With PBEsol on HSE06 geometries, we obtain for interstitial Ru (Ru_{i}) in diamond cubic elemental silicon (charge: -1 e, spin state: S = 1/2, approximate point group: -42m (D2d)) a total ruthenium spin population of 0.37 electrons and a total silicon spin population of 0.63 electrons.